First-principles data

tetragonal Hf2MnPt9 (space group P4/mmm, no. 123), AFM stacking of FM (110) layers by hybrid DFT (HSE06) (remark: doubtful: it includes the strain energy of another functional's geometry) → energy relative to the ferromagnetic start 47.20 meV per Mn atom
hexagonal Sc3Hf3MnTeSe (space group P-6, no. 174), spin polarisation off by hybrid DFT (HSE06) (remark: doubtful: it includes the strain energy of another functional's geometry) → energy relative to the ferromagnetic start 843.3 meV per Mn atom
tetragonal Mn2Hf2CSi2 (space group I4/mmm, no. 139), spin polarisation off by hybrid DFT (HSE06) (remark: doubtful: it includes the strain energy of another functional's geometry) → energy relative to the ferromagnetic start 510.9 meV per Mn atom
Mg2MnCl6 (space group C2/m), no spin by r²SCAN+rVV10 → energy relative to the ferromagnetic start 3251 meV per Mn atom